Computed values

| Crystal | Space group | Case | Method | Remark | Result |
|---|---|---|---|---|---|
| individual O atom on the (111) surface of Ni | - | - | RPBE | the same calculation in r2SCAN+rVV10 missed its lab check on barriers | hopping diffusion barrier in the easiest direction 0.500 eV |
| 4H-SiC | P63mc | N on C's site next to interstitial O, 4H polytype, charge +1, on the C site with 4 Si at 1.88 to 1.90 Å, atom: O with 1 C at 1.42 Å and 1 Si at 1.59 Å, part of the defect | HSE06 ΔSCF on r²SCAN geometries | such values missed their lab check | core-level O 1s binding-energy shift (relative to O on C's site at charge +2) -1.48 eV |
| gas-phase reaction SiH$_{3}$N(CH$_{3}$)$_{2}$ + CH$_{3}$OH → SiH$_{3}$OCH$_{3}$ + HN(CH$_{3}$)$_{2}$ | - | - | PW6B95-D3(BJ)//ωB97X-D3(BJ) | - | reaction enthalpy at 298 K -41.0 kJ/mol |
| amorphous HfO2 with 6.7 OH per nm² | - | reaction O-H* + HfCp(NMe2)3 → O-Hf(C5H5)(NMe2)2* + HNMe2 (HfCp(NMe2)3 = (cyclopentadienyl)tris(dimethylamido)hafnium) at a full inhibitor layer of (dimethylamino)trimethylsilane (bound by SiMe3(NMe2) + H* → SiC3H9* + C2H7N; 2.5 per nm²), less one molecule per cell,, 1.19 nm² cell, gas at 10 Pa | transition-state theory on r²SCAN+rVV10 | not checked against measurements; one patch of a glass that a learned potential made; with estimated vibrations | Arrhenius activation energy of the reaction from the adsorbed state (250 °C) 0.59 eV; log10 of the prefactor of the reaction from the adsorbed state in s⁻¹ (250 °C) 10.3; log10 of the rate constant of the reaction from the adsorbed state in s⁻¹ (250 °C) 4.6; log10 of the reaction probability per collision (250 °C) -8.2 |
| interstitial Pd inside the layer in free-standing monolayer 2H-MoS2 | - | - | HSE | the same atoms are lower as another defect; a hybrid suits the metal reservoir poorly; not checked against measurements | formation energy when neutral (from fcc Pd) 6.82 eV |
| TiN(111), with a full layer of O in the places of the next N, and H on one O in three | - | reaction O-H* + HfCpCl3 → O-Hf(C5H5)Cl2* + HCl (HfCpCl3 = trichloro(cyclopentadienyl)hafnium), 0.93 nm² cell, gas at 10 Pa | transition-state theory on rev-vdW-DF2//r²SCAN+rVV10 | this method missed its lab check on sticking probabilities; a lower path may exist; other bonds change too | log10 of the net rate per site in s⁻¹, ignoring competing reactions (150 °C) -2.2; log10 of the net rate per site in s⁻¹, ignoring competing reactions (250 °C) -2.2; log10 of the net rate per site in s⁻¹, ignoring competing reactions (350 °C) -2.2; log10 of the net rate per site in s⁻¹, ignoring competing reactions (450 °C) -2.1 |
| the gas-phase dissociative ionization e⁻ + Si(OtBu)3 → Si(OtBu)2 + OtBu⁺ (rearranged) + 2 e⁻ | - | - | PBE0-D3(BJ)//ωB97X-D3(BJ) | not checked against measurements | thermochemical threshold energy at 0 K 8.88 eV |
| amorphous In-Ga-Zn-O (In:Ga:Zn = 2:2:1) | - | O atom (bonded to 1 In, 2 Ga and 1 Zn at 1.88 to 2.32 Å), defect-free, quenched sample 5 | HSE06 on r²SCAN geometries | such values missed their lab check; a learned potential made the glass | quadrupole coupling C_Q of ¹⁷O 2.78 MHz |